DFT results

AlGaP₂ (P3m1), under 2 GPa by PBE (remark: without LO-TO splitting) -> highest zone-center phonon frequency 438 cm⁻¹